[harmonic transition-state theory on optB88-vdW//rev-vdW-DF2] CH(ads) → C(ads) + H(ads) on Mo(110) covered with 10.7 O atoms nm⁻², 1.12 nm² of surface per periodic cell (remark: the same calculation in rev-vdW-DF2 missed its lab check on clean surfaces' barriers; the layer rearranges into a lower form than its reference; the layer has a lower arrangement that the search missed; the layer rearranges into a higher form than its reference, and a lower one may exist): log₁₀(k_−1/s⁻¹), reverse step, per site with θ = 1 for each reacting adsorbate, T = 300 °C = 4.0
[harmonic transition-state theory on rev-vdW-DF2] the reaction TaI5* → TaI4* + I* on N-terminated ε-TaN(10-11) (remark: this method missed its lab check on barriers; it probably has a faster way to split; no saddle, as the path falls straight to the products; a reactant or product has no intact minimum; further bonds break past the saddle): log₁₀(k_−1/s⁻¹), reverse step, per site with θ = 1 for each reacting adsorbate, T = 300 °C = -3.2
[harmonic transition-state theory on r2SCAN+rVV10//rev-vdW-DF2] Cl-transfer step from adsorbed Zn(C₂H₅)Cl to the Ni(111) surface, Zn(C₂H₅)Cl* → Zn(C₂H₅)* + Cl* (remark: the same calculation in rev-vdW-DF2 missed its lab check on barriers; no saddle, as the path falls straight to the products; a reactant or product has no intact minimum): log₁₀(k_−1/s⁻¹), reverse step, per site with θ = 1 for each reacting adsorbate, T = 300 °C = 10.1
[harmonic transition-state theory on RPBE//rev-vdW-DF2] decomposition TiCl₄* → TiCl₃* + Cl* over Al-terminated γ-TiAl(110) (remark: may include the slab's own magnetism): log₁₀(k_−1/s⁻¹), reverse step, per site with θ = 1 for each reacting adsorbate, T = 300 °C = 11.0
[harmonic transition-state theory on RPBE//rev-vdW-DF2] SiHCl₃* decomposition to SiHCl₂* + Cl* on the Si termination of C49-TiSi₂(021) in the a < c < b cell setting (remark: a lower path, on which other bonds change too, may exist; the saddle is mainly another motion than the bond's breaking; further bonds break past the saddle): log₁₀(k_−1/s⁻¹), reverse step, per site with θ = 1 for each reacting adsorbate, T = 300 °C = -0.3, log10 of the reactive uptake coefficient per gas-surface collision at T = 300 °C = -13.1
[harmonic transition-state theory on RPBE//rev-vdW-DF2] the reaction AlH(acac)* → Al(acac)* + H* on Al/Co-terminated CoAl(110), acac: acetylacetonate: log₁₀(k_−1/s⁻¹), reverse step, per site with θ = 1 for each reacting adsorbate, T = 300 °C = 12.1
[harmonic transition-state theory on RPBE//rev-vdW-DF2] surface step SiF₃I(ads) → SiF₃(ads) + I(ads) on CsCl-structured RuSi(110) with mixed Ru/Si termination: log₁₀(k_−1/s⁻¹), reverse step, per site with θ = 1 for each reacting adsorbate, T = 300 °C = -2.9, log10 of the reactive uptake coefficient per gas-surface collision at T = 300 °C = -10.1
[harmonic transition-state theory on optB88-vdW//rev-vdW-DF2] reaction Al(C2H5)3* + TiCpCl3* → Al(C2H5)3Cl* + TiCpCl2* on Al-terminated Al3Ti(110) (remark: the same calculation in rev-vdW-DF2 missed its lab check on barriers; no saddle was found on the path; a reactant or product has no intact minimum): log₁₀(k_−1/s⁻¹), reverse step, per site with θ = 1 for each reacting adsorbate, T = 300 °C = 4.2
[harmonic transition-state theory on rev-vdW-DF2] reaction MoCp2* → Mo(Cp)* + (Cp)* on Si-terminated tetragonal MoSi2(112) (remark: this method missed its lab check on barriers; the surface itself rearranges; the saddle is mainly another motion than the bond's breaking): log₁₀(k_−1/s⁻¹), reverse step, per site with θ = 1 for each reacting adsorbate, T = 300 °C = -4.8
[harmonic transition-state theory on r2SCAN+rVV10//rev-vdW-DF2] SiH₂F(ads) → SiHF(ads) + H(ads) on Si-terminated tetragonal WSi₂(112) (remark: the same calculation in rev-vdW-DF2 missed its lab check on barriers; the surface itself rearranges): log₁₀(k_−1/s⁻¹), reverse step, per site with θ = 1 for each reacting adsorbate, T = 300 °C = 3.3
[harmonic transition-state theory on r2SCAN+rVV10//rev-vdW-DF2] loss of one CH₃CH(CH₂)CH₃ ligand from Al(CH₃CH(CH₂)CH₃)3Cl* to form Al(CH₃CH(CH₂)CH₃)2Cl* + CH₃CH(CH₂)CH₃* on the aluminum/iridium-terminated IrAl(110) facet (remark: the same calculation in rev-vdW-DF2 missed its lab check on barriers; an adsorbate has partly split; the path may not begin at the reactant's pose; DFT didn't follow the whole path): log₁₀(k_−1/s⁻¹), reverse step, per site with θ = 1 for each reacting adsorbate, T = 300 °C = -2.1
[harmonic transition-state theory on rev-vdW-DF2] transfer of one hydrogen atom from adsorbed CH₃NCH₂ to the Mo/N-terminated β-Mo₂N(001) surface to leave adsorbed CH₂NCH₂ (remark: this method missed its lab check on barriers; the program warned about an electronic state): log₁₀(k_−1/s⁻¹), reverse step, per site with θ = 1 for each reacting adsorbate, T = 300 °C = 5.8
[harmonic transition-state theory on RPBE//rev-vdW-DF2] *BH₂N(C(CH₃)(NCH₃))(CH₃) → *BHN(C(CH₃)(NCH₃))(CH₃) + *H over Ru(101̄5) (remark: a bond is so stretched that an adsorbate may be little more than its pieces): log₁₀(k_−1/s⁻¹), reverse step, per site with θ = 1 for each reacting adsorbate, T = 300 °C = 3.6
[harmonic transition-state theory on RPBE//rev-vdW-DF2] surface reaction Ta(CH₃CH(CH₂)CH₃)Cl₄(ads) → TaCl₄(ads) + CH₃CH(CH₂)CH₃(ads) on Al-terminated Al₃Ta(110) (remark: the program warned about an electronic state): log₁₀(k_−1/s⁻¹), reverse step, per site with θ = 1 for each reacting adsorbate, T = 300 °C = -3.0
[harmonic transition-state theory on r2SCAN+rVV10//rev-vdW-DF2] surface reaction AlH(CH₃)₂_ads → Al(CH₃)₂_ads + H_ads on RhAl(110), Al/Rh termination (remark: the same calculation in rev-vdW-DF2 missed its lab check on barriers): log₁₀(k_−1/s⁻¹), reverse step, per site with θ = 1 for each reacting adsorbate, T = 300 °C = 13.0, log10 of the reactive uptake coefficient per gas-surface collision at T = 300 °C = 0.0
[harmonic transition-state theory on optB88-vdW//rev-vdW-DF2] the reaction N2H4* + F* → NH2NH* + HF* on Rh(111) (remark: the same calculation in rev-vdW-DF2 missed its lab check on barriers; a lower minimum than the products' lies just after the saddle): log₁₀(k_−1/s⁻¹), reverse step, per site with θ = 1 for each reacting adsorbate, T = 300 °C = 9.9
[harmonic transition-state theory on rev-vdW-DF2] SiCl₂N(C(CH₃)(NCH(CH₃)₂))(CH(CH₃)₂)* → SiClN(C(CH₃)(NCH(CH₃)₂))(CH(CH₃)₂)* + Cl* on the Ni/Si-terminated NiSi(111) surface (remark: this method missed its lab check on barriers; the surface itself rearranges; the barrier may be too low, as DFT didn't follow the whole path): log₁₀(k_−1/s⁻¹), reverse step, per site with θ = 1 for each reacting adsorbate, T = 300 °C = 3.4
[harmonic transition-state theory on RPBE//rev-vdW-DF2] reaction TaH2Cp2* → TaH2(Cp)* + (Cp)* on Si-terminated TaSi2(10-12) (remark: the surface itself rearranges; the barrier may be far too high, as the path may not begin at the reactant's lowest pose): log₁₀(k_−1/s⁻¹), reverse step, per site with θ = 1 for each reacting adsorbate, T = 300 °C = -3.3
[harmonic transition-state theory on RPBE//rev-vdW-DF2] surface reaction SiH₃N(CH₃)₂(a) → N(CH₃)₂(a) + SiH₃(a) over Si-terminated IrSi(011) (axes b < a < c) (remark: it probably has a faster way to split; only an estimate, as no saddle converged): log₁₀(k_−1/s⁻¹), reverse step, per site with θ = 1 for each reacting adsorbate, T = 300 °C = 1.7, log10 of the reactive uptake coefficient per gas-surface collision at T = 300 °C = -4.0
[harmonic transition-state theory on optB88-vdW//rev-vdW-DF2] elementary step RuCl₄* + AlCl₃* → AlCl₄* + RuCl₃* on Al-terminated RuAl(100) (remark: the same calculation in rev-vdW-DF2 missed its lab check on barriers; a bond is so stretched that an adsorbate may be little more than its pieces; close to its periodic image, so may depend on the cell's size): log₁₀(k_−1/s⁻¹), reverse step, per site with θ = 1 for each reacting adsorbate, T = 300 °C = 0.1
[harmonic transition-state theory on optB88-vdW//rev-vdW-DF2] surface reaction SiH₃OC(CH₃)(CHC(CH₃)(O))(ads) → acac(ads) + SiH₃(ads) on MnP-type RhSi(011) with Si termination (lattice parameters b < a < c), acac: acetylacetonate (remark: the same calculation in rev-vdW-DF2 missed its lab check on barriers; DFT didn't follow the whole path): log₁₀(k_−1/s⁻¹), reverse step, per site with θ = 1 for each reacting adsorbate, T = 300 °C = 2.7, log10 of the reactive uptake coefficient per gas-surface collision at T = 300 °C = 0.0
[harmonic transition-state theory on RPBE//rev-vdW-DF2] elementary step Al(C₂H₅)₂* + ScI₃* → Al(C₂H₅)₂I* + ScI₂* on Al/Sc-terminated Al₃Sc(111) (remark: an adsorbate has partly split; a lower path, on which other bonds change too, may exist): log₁₀(k_−1/s⁻¹), reverse step, per site with θ = 1 for each reacting adsorbate, T = 300 °C = 7.7
[harmonic transition-state theory on r2SCAN+rVV10//rev-vdW-DF2] elementary step B2* → 2 B* on CoSi(100) with mixed Co/Si termination (remark: the same calculation in rev-vdW-DF2 missed its lab check on barriers; the saddle has no imaginary mode on a rigid slab; a lower path, on which other bonds change too, may exist; the barrier may be far too high, as the path may not begin at the reactant's lowest pose; the slab's lower magnetic state isn't used): log₁₀(k_−1/s⁻¹), reverse step, per site with θ = 1 for each reacting adsorbate, T = 300 °C = 10.6
[harmonic transition-state theory on r2SCAN+rVV10//rev-vdW-DF2] reaction W((CH3)3CN)* + O* → W(CH3C(CH2)(CH3)N)* + OH* on W(110) (remark: the same calculation in rev-vdW-DF2 missed its lab check on barriers; the barrier may be far too high, as the path may not begin at the reactant's lowest pose): log₁₀(k_−1/s⁻¹), reverse step, per site with θ = 1 for each reacting adsorbate, T = 300 °C = 3.6